CuPtNiGa in P4/nmm by PBEsol+SOC -> DOS within ~0.2 eV of E_F 0.433 states/eV per atom
Au3Cu4Si in P4/mmm, tetragonal by TM -> DOS within ~0.2 eV of E_F 0.302 states/eV per atom
TaNb9 in P4/mmm, -1% biaxial strain in the (001) plane by DFT (LDA) (remark: doubtful: the k-mesh, or the interpolation on it, may be too coarse) -> DOS within ~0.2 eV of E_F 1.539 states/eV per atom
Ti5Fe in Cmmm, orthorhombic by EV93 -> DOS within ~0.2 eV of E_F 1.133 states/eV per atom
ZnAuSb in P63mc, hexagonal by DFT-PBEsol -> DOS within ~0.2 eV of E_F 0.389 states/eV per atom
RhAgCu5Al in Pmm2, orthorhombic, [010], [001] shear strain component = +2.25% by DFT-PBEsol -> DOS within ~0.2 eV of E_F 0.404 states/eV per atom, strain energy per atom 1.019 meV atom⁻¹, shearing stress (τ) 1.137 GPa
BaIrO3 in P63/mmc by LDA+SOC -> DOS within ~0.2 eV of E_F 0.374 states/eV per atom
PbAl2SnO6 in P4/mmm by DFT-r2SCAN -> DOS within ~0.2 eV of E_F 0.186 states/eV per atom
Ti2CoNiSi2 in R3m, rhombohedral, (0001)-plane biaxial strain: +2% by DFT-HSE06 (remark: doubtful: the average over energy may be far from the value at the Fermi level itself, and can even change the other way) -> DOS within ~0.2 eV of E_F 0.531 states/eV per atom
TiInBr6 in R-3, rhombohedral by WC -> DOS within ~0.2 eV of E_F 0.334 states/eV per atom
A15 Cr3Ir by DFT-PBEsol -> DOS within ~0.2 eV of E_F 1.474 states/eV per atom
HfTiRuNi in P4mm, tetragonal by TM -> DOS within ~0.2 eV of E_F 0.832 states/eV per atom, mean Fermi velocity ⟨v_F⟩ 3.247 10⁵ m/s